DFT results

LaYSiN2O2 in P3m1, lattice fixed to that of LaYCN2O2 by HSE06 hybrid DFT -> me* 0.48 mₑ
Y4GaInN6 in C2/m by r2SCAN meta-GGA -> me* 0.40 mₑ
C4H5N3O5 in P-1, (001) in-plane biaxial strain of -2.4% by r2SCAN+D3(BJ) (remark: doubtful) -> me* 4.67 mₑ
4H-carborundum in P6_3mc, applied [1-100]–[11-20] shear of +3% by BLYP -> me* 0.36 mₑ; vs measured: unstrained SiC (4H, P63mc): electron mass 0.36 m_e (300 K)
HfZr2S3Se3 in R3 by r2SCAN+D3(BJ) -> me* 0.61 mₑ
C6H6N2OSe2 in P2_1, lattice fixed to that of C6H6N2OS2 by rVV10 (remark: doubtful) -> me* 3.84 mₑ
NaBCl4 in Cmcm by r2SCAN meta-GGA -> me* 0.47 mₑ
CuAl3As2S2 in P-4m2 by mBJ (remark: doubtful) -> me* 0.37 mₑ
NaYSn2O6 in P4/mmm by GGA-PBEsol -> me* 0.23 mₑ
BaSiO3 in R-3m by GGA-PBEsol -> me* 0.42 mₑ
CCl2F3I in Cmce by HSE06+D3(BJ) (remark: doubtful) -> me* 3.31 mₑ
Sc2S2Te in I4/mmm by r2SCAN meta-GGA (remark: doubtful) -> me* 0.29 mₑ